Relaxed structures from a DFT study of interstitial Ga at the 30° Shockley partial in Si (Fd-3m)

They can include metastable forms and reference structures, such as a clean host or a free molecule. Learned potentials proposed many of the starting structures, and made any amorphous part.

The defect in the perfect supercell (GaSi576, charge -1), relaxed in r2SCAN:
577
Lattice="20.0042 -18.8602 0 20.0042 18.8602 0 0 0 15.3993" pbc="T T T"
Si 19.998 -16.505 0.005
Si 22.22 -15.72 0.007
Si 15.555 -13.359 0.003
Si 22.202 -13.363 0.011
Si 17.776 -12.574 0.004
Si 24.418 -12.572 0.023
Si 11.112 -10.216 0.003
Si 17.777 -10.217 0.004
Si 24.434 -10.215 0.005
Si 13.335 -9.431 0.004
Si 19.999 -9.43 0.004
Si 26.651 -9.419 0.02
Si 13.336 -7.074 0.004
Si 20.001 -7.073 0.003
Si 26.664 -7.061 0.003
Si 8.891 -6.288 0.004
Si 15.559 -6.29 0.004
Si 22.223 -6.286 0.003
Si 28.88 -6.259 0.021
Si 8.891 -3.931 0.004
Si 15.559 -3.933 0.004
Si 22.225 -3.928 0.002
Si 28.888 -3.907 0.008
Si 35.564 -3.924 0.001
Si 4.444 -3.147 0.004
Si 11.114 -3.148 0.004
Si 17.782 -3.146 0.003
Si 24.446 -3.141 0.002
Si 31.116 -3.137 0.002
Si 4.441 -0.791 0.004
Si 11.115 -0.791 0.005
Si 17.783 -0.789 0.002
Si 24.448 -0.783 0.001
Si 31.116 -0.78 0.002
Si 37.783 -0.786 0.003
Si 6.665 -0.009 0.005
Si 13.339 -0.01 0.005
Si 20.005 -0.001 0.001
Si 26.669 0.004 0.001
Si 33.339 0.003 0.002
Si 6.657 2.348 0.008
Si 13.346 2.347 0.008
Si 20.006 2.356 0.001
Si 26.671 2.361 0.001
Si 33.338 2.36 0.003
Si 8.887 3.115 0.009
Si 15.566 3.138 0.003
Si 22.228 3.144 0.001
Si 28.893 3.145 0.001
Si 35.561 3.144 0.003
Si 8.867 5.468 0.041
Si 15.571 5.494 0.006
Si 22.229 5.501 0
Si 28.894 5.502 0.001
Si 17.79 6.286 0.001
Si 24.45 6.288 0.001
Si 31.116 6.287 0.002
Si 17.785 8.643 0.001
Si 24.45 8.645 0.001
Si 11.135 8.675 0.039
Si 13.36 9.442 0.004
Si 20.006 9.43 0
Si 26.672 9.43 0.002
Si 13.339 11.799 0.003
Si 20.004 11.787 0.001
Si 26.672 11.787 0.003
Si 15.563 12.578 0
Si 22.227 12.572 0.002
Si 22.225 14.929 0.003
Si 17.782 15.718 0.002
Si 20.002 18.858 0.004
Si 11.172 6.243 0.099
Si 18.888 -15.719 1.93
Si 18.881 -13.362 1.932
Si 25.547 -13.365 1.932
Si 14.445 -12.574 1.928
Si 21.1 -12.574 1.935
Si 14.446 -10.217 1.929
Si 21.107 -10.217 1.93
Si 27.777 -10.213 1.932
Si 10.002 -9.431 1.928
Si 16.668 -9.432 1.929
Si 23.328 -9.428 1.932
Si 29.995 -9.417 1.948
Si 10.002 -7.074 1.928
Si 16.669 -7.076 1.928
Si 23.333 -7.071 1.928
Si 30.004 -7.06 1.93
Si 12.225 -6.29 1.929
Si 18.89 -6.288 1.928
Si 25.554 -6.281 1.93
Si 32.229 -6.282 1.928
Si 5.556 -3.931 1.929
Si 12.226 -3.933 1.929
Si 18.892 -3.931 1.927
Si 25.556 -3.924 1.927
Si 32.227 -3.925 1.927
Si 7.779 -3.147 1.929
Si 14.449 -3.15 1.929
Si 21.113 -3.143 1.927
Si 27.776 -3.13 1.932
Si 34.451 -3.142 1.926
Si 1.109 -0.788 1.929
Si 7.779 -0.79 1.93
Si 14.451 -0.793 1.929
Si 21.115 -0.786 1.926
Si 27.779 -0.775 1.929
Si 34.45 -0.784 1.927
Si 3.332 -0.003 1.929
Si 10.003 -0.009 1.931
Si 16.672 -0.004 1.928
Si 23.337 0.001 1.926
Si 30.004 0.004 1.927
Si 36.672 -0.001 1.928
Si 10.004 2.348 1.937
Si 3.328 2.354 1.93
Si 16.675 2.353 1.928
Si 23.338 2.359 1.925
Si 30.005 2.36 1.927
Si 36.671 2.357 1.928
Si 5.551 3.139 1.933
Si 12.234 3.11 1.94
Si 18.896 3.142 1.926
Si 25.56 3.146 1.926
Si 32.227 3.144 1.927
Si 18.899 5.499 1.926
Si 25.562 5.503 1.925
Si 32.227 5.502 1.927
Si 7.762 6.29 1.948
Si 14.48 6.288 1.939
Si 21.12 6.287 1.925
Si 27.784 6.287 1.926
Si 14.455 8.645 1.933
Si 21.117 8.644 1.925
Si 27.784 8.645 1.927
Si 16.678 9.431 1.927
Si 23.34 9.43 1.926
Si 16.671 11.788 1.926
Si 23.338 11.787 1.927
Si 18.894 12.573 1.926
Si 25.561 12.572 1.928
Si 18.892 14.931 1.927
Si 21.115 15.715 1.928
Si 12.284 5.459 2.017
Si 22.232 5.501 3.849
Si 24.452 6.288 3.85
Si 20 -16.504 3.854
Si 22.222 -15.718 3.855
Si 15.552 -13.36 3.854
Si 22.218 -13.361 3.855
Si 17.773 -12.574 3.856
Si 24.44 -12.574 3.857
Si 11.112 -10.216 3.853
Si 17.777 -10.217 3.854
Si 24.444 -10.216 3.853
Si 13.334 -9.432 3.853
Si 19.999 -9.43 3.855
Si 26.665 -9.427 3.856
Si 13.335 -7.075 3.853
Si 20.001 -7.073 3.853
Si 26.669 -7.069 3.852
Si 8.891 -6.289 3.853
Si 15.559 -6.292 3.853
Si 22.223 -6.286 3.853
Si 28.889 -6.28 3.854
Si 8.891 -3.932 3.854
Si 15.561 -3.936 3.852
Si 22.224 -3.929 3.852
Si 28.892 -3.922 3.851
Si 35.562 -3.928 3.851
Si 4.445 -3.145 3.853
Si 11.114 -3.149 3.855
Si 17.782 -3.147 3.852
Si 24.445 -3.141 3.852
Si 31.115 -3.14 3.851
Si 4.444 -0.788 3.854
Si 11.116 -0.793 3.856
Si 17.784 -0.79 3.851
Si 24.448 -0.783 3.851
Si 31.115 -0.783 3.851
Si 37.784 -0.786 3.852
Si -0.002 -0.001 3.853
Si 6.667 -0.003 3.854
Si 13.342 -0.016 3.858
Si 20.005 -0.002 3.851
Si 26.668 0.006 3.853
Si 33.338 0.001 3.851
Si 13.347 2.338 3.863
Si 6.666 2.354 3.855
Si 20.008 2.356 3.85
Si 26.67 2.363 3.852
Si 33.338 2.358 3.852
Si 8.889 3.138 3.857
Si 15.566 3.138 3.853
Si 22.229 3.144 3.85
Si 28.893 3.145 3.851
Si 35.559 3.143 3.853
Si 8.891 5.494 3.859
Si 15.58 5.496 3.861
Si 28.894 5.502 3.851
Si 11.11 6.288 3.872
Si 17.797 6.286 3.855
Si 31.115 6.287 3.852
Si 11.118 8.645 3.857
Si 17.788 8.643 3.852
Si 24.451 8.645 3.851
Si 13.339 9.432 3.852
Si 20.008 9.431 3.851
Si 26.673 9.43 3.852
Si 13.337 11.79 3.851
Si 20.006 11.788 3.851
Si 26.672 11.787 3.853
Si 15.559 12.574 3.85
Si 22.228 12.573 3.852
Si 22.227 14.931 3.853
Si 17.781 15.716 3.851
Si 18.889 -15.718 5.778
Si 18.887 -13.361 5.778
Si 25.556 -13.361 5.778
Si 14.442 -12.574 5.778
Si 21.108 -12.574 5.778
Si 14.445 -10.217 5.778
Si 21.111 -10.217 5.779
Si 27.781 -10.216 5.777
Si 10.002 -9.431 5.778
Si 16.666 -9.432 5.779
Si 23.332 -9.429 5.778
Si 30.002 -9.427 5.775
Si 10.002 -7.074 5.778
Si 16.669 -7.075 5.779
Si 23.334 -7.071 5.777
Si 30.005 -7.069 5.775
Si 12.225 -6.291 5.779
Si 18.89 -6.288 5.778
Si 25.555 -6.284 5.776
Si 32.228 -6.284 5.775
Si 5.557 -3.931 5.778
Si 12.226 -3.935 5.779
Si 18.892 -3.931 5.777
Si 25.557 -3.926 5.776
Si 32.227 -3.927 5.775
Si 14.451 -3.156 5.779
Si 7.78 -3.146 5.779
Si 21.113 -3.143 5.777
Si 27.779 -3.138 5.775
Si 34.451 -3.143 5.775
Si 1.11 -0.787 5.778
Si 7.779 -0.789 5.779
Si 14.455 -0.801 5.778
Si 21.115 -0.786 5.776
Si 27.78 -0.781 5.775
Si 34.45 -0.785 5.776
Si 3.332 -0.002 5.778
Si 10.002 -0.006 5.779
Si 16.673 -0.006 5.777
Si 23.336 0.002 5.775
Si 30.004 0.002 5.775
Si 36.673 -0.001 5.777
Si 3.331 2.355 5.779
Si 10.003 2.352 5.779
Si 16.677 2.352 5.776
Si 23.338 2.359 5.775
Si 30.004 2.359 5.776
Si 36.671 2.357 5.777
Si 5.553 3.141 5.779
Si 12.226 3.136 5.778
Si 18.898 3.141 5.775
Si 25.56 3.148 5.776
Si 32.227 3.144 5.777
Si 12.232 5.494 5.776
Si 18.909 5.499 5.775
Si 25.561 5.504 5.776
Si 32.225 5.501 5.777
Si 7.774 6.287 5.778
Si 14.454 6.287 5.775
Si 21.127 6.287 5.775
Si 27.784 6.288 5.776
Si 14.452 8.645 5.774
Si 21.12 8.644 5.775
Si 27.784 8.645 5.777
Si 16.674 9.431 5.775
Si 23.342 9.431 5.776
Si 16.671 11.788 5.775
Si 23.34 11.788 5.776
Si 18.894 12.573 5.775
Si 25.562 12.572 5.777
Si 18.893 14.931 5.776
Si 21.115 15.716 5.777
Si 20 -16.504 7.703
Si 22.222 -15.718 7.703
Si 15.552 -13.36 7.702
Si 22.218 -13.361 7.702
Si 17.773 -12.574 7.701
Si 24.441 -12.573 7.699
Si 11.112 -10.216 7.703
Si 17.776 -10.217 7.703
Si 24.444 -10.216 7.702
Si 13.334 -9.432 7.704
Si 19.999 -9.43 7.702
Si 26.666 -9.427 7.698
Si 13.335 -7.075 7.704
Si 20.001 -7.073 7.703
Si 26.669 -7.069 7.7
Si 8.891 -6.289 7.703
Si 15.559 -6.292 7.704
Si 22.223 -6.286 7.701
Si 28.89 -6.28 7.697
Si 8.891 -3.932 7.703
Si 15.561 -3.936 7.704
Si 22.224 -3.929 7.701
Si 28.892 -3.922 7.699
Si 35.563 -3.928 7.7
Si 4.445 -3.145 7.703
Si 11.114 -3.149 7.703
Si 17.782 -3.147 7.703
Si 24.446 -3.14 7.699
Si 31.115 -3.14 7.699
Si 4.444 -0.788 7.703
Si 11.116 -0.793 7.701
Si 17.784 -0.79 7.702
Si 24.448 -0.783 7.7
Si 31.116 -0.783 7.7
Si 37.784 -0.786 7.701
Si -0.002 -0.001 7.702
Si 6.667 -0.003 7.703
Si 13.341 -0.016 7.697
Si 20.005 -0.002 7.701
Si 26.668 0.006 7.698
Si 33.338 0.001 7.7
Si 13.347 2.338 7.691
Si 6.665 2.354 7.702
Si 20.008 2.355 7.701
Si 26.671 2.362 7.7
Si 33.337 2.358 7.701
Si 8.889 3.138 7.701
Si 15.565 3.138 7.699
Si 22.229 3.144 7.701
Si 28.893 3.145 7.701
Si 35.56 3.143 7.702
Si 8.89 5.495 7.696
Si 15.58 5.496 7.689
Si 22.233 5.501 7.701
Si 28.894 5.502 7.702
Si 11.11 6.288 7.68
Si 17.797 6.286 7.695
Si 24.452 6.288 7.702
Si 31.115 6.287 7.702
Si 11.119 8.645 7.694
Si 17.788 8.644 7.697
Si 24.451 8.645 7.701
Si 13.339 9.433 7.696
Si 20.009 9.431 7.699
Si 26.673 9.43 7.702
Si 13.337 11.79 7.698
Si 20.006 11.788 7.7
Si 26.672 11.787 7.702
Si 15.56 12.574 7.699
Si 22.228 12.573 7.701
Si 22.227 14.93 7.702
Si 17.781 15.717 7.701
Si 12.283 5.458 9.536
Si 18.888 -15.718 9.627
Si 18.882 -13.361 9.625
Si 25.547 -13.365 9.623
Si 14.445 -12.574 9.627
Si 21.099 -12.574 9.621
Si 14.446 -10.217 9.628
Si 21.107 -10.216 9.626
Si 27.778 -10.212 9.622
Si 10.002 -9.431 9.628
Si 16.668 -9.432 9.628
Si 23.328 -9.428 9.623
Si 29.997 -9.416 9.605
Si 10.002 -7.074 9.628
Si 16.669 -7.075 9.629
Si 23.333 -7.07 9.626
Si 30.005 -7.059 9.621
Si 12.225 -6.289 9.629
Si 18.891 -6.288 9.628
Si 25.555 -6.281 9.622
Si 32.229 -6.281 9.621
Si 5.556 -3.931 9.627
Si 12.225 -3.932 9.629
Si 18.892 -3.931 9.627
Si 25.556 -3.923 9.624
Si 32.228 -3.924 9.623
Si 7.779 -3.147 9.628
Si 14.448 -3.15 9.628
Si 21.114 -3.143 9.626
Si 27.776 -3.13 9.618
Si 34.452 -3.141 9.624
Si 1.109 -0.788 9.627
Si 7.779 -0.79 9.628
Si 14.451 -0.793 9.626
Si 21.115 -0.786 9.626
Si 27.779 -0.776 9.622
Si 34.45 -0.784 9.625
Si 3.332 -0.003 9.627
Si 10.003 -0.009 9.627
Si 16.672 -0.004 9.626
Si 23.337 0.001 9.625
Si 30.004 0.004 9.624
Si 36.672 0 9.626
Si 10.004 2.348 9.62
Si 3.329 2.354 9.627
Si 16.675 2.353 9.624
Si 23.338 2.359 9.626
Si 30.005 2.36 9.625
Si 36.671 2.357 9.627
Si 5.551 3.139 9.626
Si 12.234 3.11 9.615
Si 18.896 3.142 9.625
Si 25.561 3.146 9.626
Si 32.227 3.145 9.626
Si 18.899 5.499 9.623
Si 25.562 5.503 9.626
Si 32.227 5.502 9.627
Si 7.761 6.291 9.606
Si 14.48 6.288 9.613
Si 21.12 6.287 9.624
Si 27.784 6.287 9.627
Si 14.456 8.644 9.616
Si 21.118 8.644 9.625
Si 27.784 8.644 9.627
Si 16.678 9.431 9.622
Si 23.34 9.43 9.626
Si 16.672 11.789 9.623
Si 23.339 11.787 9.626
Si 18.895 12.573 9.624
Si 25.562 12.572 9.627
Si 18.893 14.931 9.625
Si 21.115 15.715 9.626
Si 22.202 -13.362 11.546
Si 24.417 -12.572 11.533
Si 26.652 -9.417 11.533
Si 26.665 -7.06 11.55
Si 28.881 -6.259 11.531
Si 28.889 -3.906 11.543
Si 35.564 -3.925 11.549
Si 24.446 -3.141 11.55
Si 31.117 -3.137 11.547
Si 31.116 -0.78 11.549
Si 26.669 0.004 11.55
Si 13.346 2.346 11.547
Si 8.887 3.114 11.549
Si 15.565 3.138 11.55
Si 8.867 5.468 11.514
Si 15.571 5.495 11.545
Si 11.173 6.245 11.453
Si 17.79 6.286 11.548
Si 17.785 8.643 11.549
Si 11.136 8.676 11.512
Si 13.36 9.441 11.543
Si 20.007 9.43 11.549
Si 13.34 11.799 11.546
Si 20.005 11.787 11.55
Si 15.563 12.578 11.549
Si 19.998 -16.505 11.552
Si 22.22 -15.72 11.551
Si 15.555 -13.359 11.552
Si 17.777 -12.574 11.552
Si 11.112 -10.216 11.553
Si 17.778 -10.217 11.553
Si 24.433 -10.215 11.55
Si 13.335 -9.431 11.553
Si 20 -9.43 11.552
Si 13.336 -7.074 11.553
Si 20.001 -7.073 11.552
Si 8.891 -6.289 11.553
Si 15.558 -6.29 11.553
Si 22.223 -6.286 11.551
Si 8.89 -3.931 11.553
Si 15.559 -3.933 11.553
Si 22.225 -3.929 11.551
Si 4.444 -3.147 11.552
Si 11.114 -3.148 11.554
Si 17.782 -3.146 11.552
Si 4.44 -0.791 11.552
Si 11.115 -0.79 11.552
Si 17.783 -0.789 11.551
Si 24.448 -0.783 11.55
Si 37.783 -0.785 11.551
Si 6.665 -0.008 11.553
Si 13.339 -0.011 11.551
Si 20.005 -0.001 11.551
Si 33.34 0.003 11.55
Si 6.658 2.349 11.55
Si 20.006 2.356 11.55
Si 26.671 2.361 11.55
Si 33.339 2.36 11.551
Si 22.228 3.144 11.55
Si 28.894 3.145 11.551
Si 35.561 3.144 11.552
Si 22.229 5.501 11.55
Si 28.895 5.502 11.551
Si 24.451 6.288 11.55
Si 31.116 6.287 11.552
Si 24.45 8.645 11.551
Si 26.672 9.43 11.552
Si 26.672 11.787 11.552
Si 22.227 12.572 11.551
Si 22.225 14.929 11.552
Si 17.782 15.717 11.55
Si 20.001 18.858 11.552
Si 18.89 -15.717 13.478
Si 18.886 -13.36 13.478
Si 25.442 -13.401 13.476
Si 14.445 -12.574 13.477
Si 21.106 -12.573 13.478
Si 14.446 -10.217 13.478
Si 21.108 -10.216 13.478
Si 27.734 -10.183 13.477
Si 10.002 -9.431 13.477
Si 16.668 -9.432 13.478
Si 23.329 -9.427 13.477
Si 30.002 -9.303 13.474
Si 10.002 -7.074 13.478
Si 16.669 -7.075 13.478
Si 23.333 -7.07 13.477
Si 30.004 -6.949 13.476
Si 12.225 -6.289 13.478
Si 18.89 -6.288 13.477
Si 25.553 -6.28 13.476
Si 32.251 -6.26 13.474
Si 5.556 -3.931 13.478
Si 12.226 -3.932 13.478
Si 18.892 -3.93 13.477
Si 25.556 -3.923 13.476
Si 32.236 -3.908 13.474
Si 7.779 -3.147 13.478
Si 14.448 -3.148 13.478
Si 21.113 -3.143 13.476
Si 27.778 -3.136 13.475
Si 34.458 -3.132 13.475
Si 1.104 -0.793 13.477
Si 7.778 -0.79 13.478
Si 14.45 -0.791 13.478
Si 21.115 -0.786 13.476
Si 27.781 -0.779 13.475
Si 34.453 -0.778 13.476
Si 3.325 -0.013 13.478
Si 10.002 -0.009 13.479
Si 16.672 -0.004 13.477
Si 23.337 0.001 13.475
Si 30.005 0.003 13.475
Si 36.676 0.003 13.476
Si 3.315 2.341 13.479
Si 10.003 2.349 13.479
Si 16.674 2.354 13.476
Si 23.338 2.359 13.475
Si 30.005 2.36 13.476
Si 36.673 2.36 13.477
Si 5.537 3.111 13.478
Si 12.232 3.115 13.478
Si 18.895 3.142 13.475
Si 25.56 3.146 13.475
Si 32.228 3.144 13.476
Si 12.269 5.468 13.476
Si 18.897 5.499 13.474
Si 25.561 5.503 13.475
Si 32.227 5.501 13.477
Si 7.655 6.245 13.479
Si 14.475 6.288 13.475
Si 21.119 6.287 13.475
Si 27.784 6.287 13.476
Ga 9.994 7.074 13.474
Si 14.454 8.646 13.474
Si 21.117 8.644 13.475
Si 27.784 8.644 13.476
Si 16.676 9.431 13.474
Si 23.339 9.43 13.475
Si 16.67 11.788 13.474
Si 23.338 11.787 13.476
Si 18.893 12.572 13.475
Si 25.561 12.572 13.477
Si 18.89 14.928 13.476
Si 21.113 15.711 13.477
